{"compound": "the aqueous cleavage of the Si-C bond of SiF3-CH3 (a cluster model of a low-k organosilicate) by HF2⁻", "system": "no further explicit waters, etchant at 1 mol/L, associative path", "method": "ωB97M-V/SMD//B3LYP-D4", "remark": "this method missed its lab check; with so few waters the separated reactants lie too high, so the etchant seems too reactive", "electronic energy of the reactant complex relative to the separated reactants [kJ/mol]": -5.4, "electronic energy of the intermediate relative to the separated reactants (adduct) [kJ/mol]": -53.0, "electronic energy of the second transition state relative to the separated reactants (Si-F forms, Si-C breaks and H transfer) [kJ/mol]": 63.0, "electronic energy of the product complex relative to the separated reactants [kJ/mol]": -174.2}
{"compound": "an isolated pair of neutral Fe and Cu atoms", "system": "lowest electronic state found, relative to the separate atoms", "method": "scalar-relativistic CCSD(T)", "remark": "not checked against measurements", "interaction energy (0.6 Å apart) [eV]": 615.8, "interaction energy (0.7 Å apart) [eV]": 347.1, "interaction energy (0.8 Å apart) [eV]": 207.1, "interaction energy (0.9 Å apart) [eV]": 127.0, "interaction energy (1.1 Å apart) [eV]": 47.99, "interaction energy (1.2 Å apart) [eV]": 30.24}
{"compound": "O vacancy in an m-HfO2(010) stack contacted on both sides by W(110) electrodes", "system": "3-fold Hf-coordinated site in m-HfO2, 9.7 Å from the electrode's outermost plane at interface 1, 9.4×10¹³ cm⁻²", "method": "r²SCAN", "remark": "one site in one model; another charge is nearly as low", "charge state at the electrode's Fermi level [e]": 1, "number of Bader electrons that the electrode gains from the defect": 0.24, "shortest distance across the vacancy, Hf-Hf [Å]": 3.44}
{"compound": "gaseous SnOI", "system": "name: iodooxotin", "method": "ωB97M-V//ωB97X-D3(BJ)", "remark": "not checked against measurements", "vertical ionization energy [eV]": 9.51, "adiabatic ionization energy (the cation is rearranged) [eV]": 7.59, "adiabatic electron affinity [eV]": 3.29}
{"compound": "NH2NH* → NH2N* + H* on Ru(10-15)", "method": "harmonic transition-state theory on r2SCAN+rVV10//rev-vdW-DF2", "remark": "the same calculation in rev-vdW-DF2 missed its lab check on barriers", "log10 of the forward rate constant in s⁻¹ (200 °C)": 3.2, "log10 of the forward rate constant in s⁻¹ (300 °C)": 5.2, "log10 of the forward rate constant in s⁻¹ (400 °C)": 6.6, "log10 of the backward rate constant in s⁻¹ (300 °C, per site at unit coverages)": 1.7}
{"compound": "c-silicon", "system": "point defect Er_Si, net charge +1, off-centre Er in the optimised geometry", "method": "r²SCAN", "remark": "rough, as its electronic state depends on the k-points", "displacement of Er from the lattice site [Å]": 0.84}
{"compound": "NaAuSn", "space_group": "Pnma", "system": "crystal structure from r2SCAN, cell edges b, a, c in order of increasing length", "method": "PBEsol + Boltzmann transport with a constant mean free path", "remark": "the same calculation in r2SCAN missed its lab check", "ordinary weak-field Hall coefficient at 295 K (negative if electron-like) (field along a) [×10⁻¹⁰ m³/C]": 0.417, "ordinary weak-field Hall coefficient at 295 K (negative if electron-like) (field along b) [×10⁻¹⁰ m³/C]": -4.45, "ordinary weak-field Hall coefficient at 295 K (negative if electron-like) (field along c) [×10⁻¹⁰ m³/C]": -3.97, "ordinary weak-field Hall coefficient at 295 K (negative if electron-like) (averaged over directions) [×10⁻¹⁰ m³/C]": -2.67}
{"compound": "isolated neutral Pd–Ir atom pair", "system": "lowest-energy electronic solution found, vs. two non-interacting atoms", "method": "scalar-relativistic r2SCAN", "remark": "not checked against measurements; lacks spin-orbit coupling, which matters here", "interaction energy (1.8 Å apart) [eV]": 2.519, "interaction energy (2 Å apart) [eV]": -1.177, "interaction energy (2.2 Å apart) [eV]": -2.497}
{"compound": "Al- and F-doped o-HfO2 (Pca2₁), Al on 12.5% of cation sites and F on 6.25% of anion sites", "system": "fully relaxed, single Hf28Al4O60F4 SQS", "method": "r²SCAN", "remark": "not checked against measurements; a more distorted form of the stress-free polar phase is lower", "lattice constant a [Å]": 5.281, "lattice constant b [Å]": 4.980, "lattice constant c [Å]": 5.050}
{"compound": "reaction Al(EtCp)Cl2* → Al(EtCp)Cl* + Cl* on Al/Ni-terminated NiAl(110)", "method": "rev-vdW-DF2", "remark": "this method missed its lab check", "activation barrier from the adsorbed reactant [eV]": 0.23, "energy of the transition state relative to the gas-phase reactant [eV]": -1.50}
{"compound": "dissociative electron attachment to gas-phase ReS3 yielding S⁻ and ReS2", "method": "B2GP-PLYP-D3(BJ)//ωB97X-D3(BJ)", "remark": "not checked against measurements; spin-contaminated", "thermochemical threshold energy at 0 K [eV]": 3.25}
{"compound": "wurtzite GaN doped with 8.33% Sc on the cation sites", "system": "ε = -3% (biaxial), (0001) film, Ga44Sc4N48 SQS supercell, collective wurtzite-to-wurtzite inversion via the layered-hexagonal geometry", "method": "HSE06 on r2SCAN+rVV10 geometries", "remark": "not checked against measurements", "switching barrier [meV per formula unit]": 633.0}
{"compound": "V_O near the GeO2/Ge(001) interface", "system": "0.6 Å into the amorphous GeO2 from interface 1, total charge 0, reaction: Ge-Ge + H2 → Ge-H + H-Ge", "method": "r2SCAN+rVV10", "remark": "one path at one site in one model; the bonds that change differ from those named; may include a change elsewhere in the stack; not checked against measurements", "forward barrier [eV]": 1.04, "reverse barrier [eV]": 1.74, "reaction energy (final less initial state) [eV]": -0.70}
{"compound": "Ta2O5 (amorphous)", "system": "reaction Ta-O + H2 → Ta-H + H-O of one molecule with one Ta-O bond, at one 1.98 Å bond picked for a low transition state and for a low product, with the attacked Ta bonded to 5 O, and the leaving O to 2 Ta at an angle of 105° to the bond, before the molecule comes", "method": "r2SCAN+rVV10", "remark": "a learned potential made the glass", "Bader charge of the attacked Ta [e]": 2.93, "Bader charge of the leaving O [e]": -1.16}
{"compound": "amorphous Ga-Zn oxide (Ga:Zn = 1:5)", "system": "Zn atom (neighbours O at 1.92, 1.95 and 1.96 Å; nearest metal Zn at 2.53 Å; 2.19 Å from the defect) with the most spin in its sphere at an O vacancy (charge +1; the missing O was bonded to 5 Zn; nearest metals Zn at 2.2 Å, Zn at 2.2 Å, Zn at 2.3 Å, Zn at 2.4 Å and Zn at 2.7 Å)", "method": "LAK on r2SCAN geometries", "remark": "a learned potential made the glass; it may ionize in a larger cell; this form is never the stable one in HSE06", "net s spin on the atom (in its PAW sphere) [electrons]": 0.054, "net p spin on the atom (in its PAW sphere) [electrons]": 0.050, "net d spin on the atom (in its PAW sphere) [electrons]": 0.007}
{"compound": "the aqueous equilibrium [Cu(C2H8N2)(H2O)]⁺ + C2H8N2 ⇌ [Cu(C2H8N2)2]⁺ + H2O", "system": "ligand, in any protonation state: ethylenediamine", "method": "r2SCAN-D4/SMD//B3LYP-D4 with 12 explicit outer waters", "remark": "the same calculation in ωB97M-V/SMD missed its lab check; the method's mean absolute error on like measurements is 1.9 log units; a structure keeps a stray imaginary mode", "log10 of the binding constant at 25 °C": 7.7}
{"compound": "CsK2", "space_group": "P63/mmc", "system": "at the r2SCAN equilibrium geometry", "method": "LAK + Boltzmann transport with a constant mean free path", "remark": "the same calculation in r2SCAN missed its lab check", "ordinary weak-field Hall coefficient at 295 K (negative if electron-like) (field along a) [×10⁻¹⁰ m³/C]": -6.95, "ordinary weak-field Hall coefficient at 295 K (negative if electron-like) (field along c) [×10⁻¹⁰ m³/C]": -0.113, "ordinary weak-field Hall coefficient at 295 K (negative if electron-like) (averaged over directions) [×10⁻¹⁰ m³/C]": -4.67}
{"compound": "a-In-Ga-O (cation ratio In:Ga = 3:1)", "system": "O atom (bonded to 2 In and 1 Ga; to 3 In and 1 Ga without the defect; 2.74 Å from the defect) at an O vacancy holding one H (charge +1; as H on metal; the missing O was bonded to 3 In and 1 Ga; nearest metals Ga at 1.7 Å, In at 2.2 Å, In at 2.5 Å, Ga at 3.3 Å and In at 3.4 Å)", "method": "LAK on r2SCAN geometries", "remark": "such values missed their lab check; a learned potential made the glass", "quadrupole coupling C_Q of ¹⁷O [MHz]": 4.08}
{"compound": "Cu2O(100) with 5.6 bridging OH/nm² (model of native copper oxide)", "system": "reaction Mo(C6H6)2 → C12H11Mo* + H* (by C-H scission), A = 1.43 nm² per cell", "method": "optB88-vdW//r2SCAN+rVV10", "remark": "r2SCAN+rVV10 missed its lab check on barriers; a lower path may exist; a structure isn't fully relaxed", "transition-state energy (relative to the separated reactants) [eV]": 0.71}
{"compound": "Hf(NMe2)4 adsorbed on fluorinated monoclinic HfO2(-111), with 18.3 F per nm²", "system": "adsorbed without dissociation, 0.76/nm²", "method": "r2SCAN+rVV10", "remark": "the surface is metastable, as it has a lower form; a bond of the surface opens", "net Bader charge on the adsorbate [e]": 0.46, "vacuum level shift on adsorption [eV]": -2.29}
{"compound": "gas-phase EI fragmentation pathway ReOF4 + e⁻ → ReOF3 + F⁺ + 2e⁻", "method": "ωB97M-V//ωB97X-D3(BJ)", "remark": "not checked against measurements", "thermochemical threshold energy at 0 K [eV]": 22.06}
{"compound": "polar orthorhombic ZrO2 (space group 29) with a cation-site Ti fraction of 12.5%", "system": "(001) film, 0% biaxial strain, Zr28Ti4O64 SQS cell, single domain, axis 1 = long axis, axis 3 ∥ P (fluorite reference)", "method": "PBEsol", "remark": "not checked against measurements", "piezoelectric constant e33 [C/m²]": -2.56, "piezoelectric constant e31 [C/m²]": -3.83, "piezoelectric constant e32 [C/m²]": -3.02, "piezoelectric constant e15 [C/m²]": -0.54, "piezoelectric constant e24 [C/m²]": 0.72}
{"compound": "non-crystalline Al2O3 layer over a non-crystalline InGa3Zn2O8 underlayer", "system": "Hf on Ga's site with added H (charge +2; 2.5 Å into the amorphous InGa3Zn2O8 from the interface; nearest its centre are O at 1.9 Å, H at 1.9 Å and Hf at 1.9 Å) in a stack", "method": "PBEsol on HSE06 geometries", "remark": "atoms' shifts narrowly missed their lab check; one small model of the interface; includes a wider rearrangement of the stack", "initial-state O 1s binding-energy shift caused by the defect (one atom 4.0 Å from the defect's centre, the higher in value of 2 sorts there) [eV]": 0.75, "initial-state Zn 2p binding-energy shift caused by the defect (one atom 4.2 Å from the defect's centre) [eV]": 0.39, "initial-state Zn 2p binding-energy shift caused by the defect (one atom 4.4 Å from the defect's centre) [eV]": 0.29, "initial-state O 1s binding-energy shift caused by the defect (one atom 4.5 Å from the defect's centre) [eV]": 0.18, "initial-state Zn 2p binding-energy shift caused by the defect (one atom 4.8 Å from the defect's centre) [eV]": 0.66}
{"compound": "gas-phase dissociative electron attachment e⁻ + MgH(OEt) → MgH + OEt⁻", "method": "B2GP-PLYP-D3(BJ)//ωB97X-D3(BJ)", "remark": "not checked against measurements", "thermochemical threshold energy at 0 K [eV]": 2.56}